PW6B95-D3(BJ)//ωB97X-D3(BJ) run on the gas-phase protolysis NiCp2 + HBr → NiCpBr + CpH (remark: the same calculation in ωB97M-V missed its lab check on transition metals' reaction enthalpies) finished: ΔH_rxn at 298 K = -3.7 kJ mol⁻¹
DFT-r2SCAN run on zircon-type hafnium silicate, substitutional phosphorus impurity at the silicon site (P_{Si}), in the q = -1 charge state finished: O Bader charge averaged over 3 atoms located 1.5 Å from the center of the defect = -1.45 e, net atomic charge from Bader analysis for one O atom 2.3 Å from the center of the defect = -1.20 e, net atomic charge from Bader analysis for one Si atom 2.9 Å from the center of the defect = 3.14 e, net atomic charge from Bader analysis for one Hf atom 2.9 Å from the center of the defect = 2.71 e, net atomic charge from Bader analysis for one O atom 3.0 Å from the center of the defect = -1.44 e, net atomic charge from Bader analysis for one Hf atom 3.2 Å from the center of the defect = 2.72 e
DFT-HSE06 run on Ga vacancy decorated with H near the interface of a pseudomorphic Al0.25Ga0.75N layer on GaN(0001), 4.2 Å into the Al0.25Ga0.75N from interface 1, the Ga face, (0001), of GaN against Al0.25Ga0.75N (remark: one site in one model; not checked against measurements) finished: binding energy (positive if bound) relative to interstitial H 5.0 Å into the Al0.25Ga0.75N (Fermi level at mid-gap of GaN) = 3.60 eV, binding energy (positive if bound) relative to interstitial H 5.0 Å into the Al0.25Ga0.75N (Fermi level at the CBM of GaN) = 3.49 eV
r²SCAN-D4//ωB97X-D3(BJ) run on gaseous Te(OiPr)2, name: diisopropoxotellurium (remark: not checked against measurements) finished: vertical ionisation energy (VIE) = 7.77 eV, IP_ad = 7.38 eV, adiabatic EA = 1.35 eV, vertical photodetachment energy of the anion = 2.60 eV
r²SCAN ΔSCF on r²SCAN+rVV10 geometries run on a-InGaZnO4 functionalized with OH at 6.9 groups/nm², N atom (in C12H29N3Ta; bonded to 2 C and Ta, and to Ga of the surface) of the adsorbed product of the step O-H* + Ta(NtBu)(NEt2)3 → O-Ta(NtBu)(NEt2)2* + HNEt2, θ = 0.86 nm⁻² (remark: its lab check passed, but had no case like this; one small patch, and a learned potential made the glass; the surface is metastable, as it has a lower form; the product may have lower forms) finished: binding energy Eb of the nitrogen 1s level with respect to the vacuum level of the surface without adsorbates (calibrated to one measured line) = 403.27 eV
BEEF-vdW on rev-vdW-DF2 geometries run on bare Pt(111), ordered monolayer of the alcohol C18H38O (R-OH → RO* + ½ H2, R = octadecyl) (remark: this kind of calculation missed its lab check) finished: packing density with the lowest energy per molecule among 3.75, 4.28 and 5 = 3.75 molecules/nm²
r²SCAN+rVV10 with PBEsol's Born charges and ε∞ run on 1 Zr_Mg + 2 Li_Mg in 16-formula-unit rock-salt MgO, most stable arrangement identified, unstressed, Cm (No. 8), pseudo-cubic frame a ≤ b ≤ c, mechanically clamped monodomain at 0 K (remark: this method missed its lab check; r2SCAN+rVV10 misses the rise in permittivity seen in real (Be,Mg)O films) finished: mean static dielectric constant ε0 = 11.7, static εr (E ∥ a) = 11.6, εb(0) = 11.9, zero-frequency relative permittivity for E ∥ c = 11.6
binary-encounter-Bethe (BEB) theory on G0W0 levels//ωB97X-D3(BJ) run on gaseous [CuBr]2, name: copper monobromide dimer (remark: not checked against measurements) finished: total ionisation cross section σ_ion for 70 eV electrons = 13.6 Å², total ionisation cross section σ_ion for 100 eV electrons = 14.2 Å², total ionisation cross section σ_ion for 200 eV electrons = 13.0 Å², total ionisation cross section σ_ion for 500 eV electrons = 8.93 Å², total ionisation cross section σ_ion for 1000 eV electrons = 5.84 Å²
DFT-r2SCAN run on niobium carbide (NbC) (space group Fm-3m), stretched along [111], otherwise unconstrained finished: initial modulus of elasticity = 454 GPa
HSE06 ΔSCF run on Si3N4 on Si(001), Si atom (bonded to 4 Si at 2.36 to 2.60 Å; 2.2 Å from the defect's centre; 7.9 Å into the Si from the other interface) at a Si vacancy (charge -2; 9.3 Å into the Si from the interface) in a stack (remark: atoms' shifts narrowly missed their lab check; one small model of the interface; the frozen core made Si's shifts 12% too large in test molecules) finished: binding-energy shift of the Si 2p photoemission line from its mean position in the defect-free Si interior = -0.90 eV
RPBE//rev-vdW-DF2 run on Ru(CO)4* on O-precovered Ru(0001), 10.1 O nm⁻², in-plane cell area 1.59 nm² (remark: the same calculation in rev-vdW-DF2 missed its lab check on clean surfaces; a ligand is bound by another atom than usual; an adsorbed state may be short-lived; it may split as it lands; the clean surface's cell may differ in width) finished: adsorption energy relative to that on the clean surface (positive = destabilized) = 1.50 eV
HSE06 on r²SCAN geometries run on amorphous In-Ga-Zn oxide (In:Ga:Zn = 1:4:1), In atom (bonded to 5 O; 3.96 Å from the defect) at an O vacancy (charge 0; the missing O was bonded to 1 In and 2 Ga; nearest metals Ga at 1.8 Å, In at 1.8 Å, Ga at 2.6 Å, Ga at 3.3 Å and Ga at 3.3 Å) (remark: such values missed their lab check, which had only other elements; a learned potential made the glass) finished: indium-115 quadrupolar coupling C_Q = -164 MHz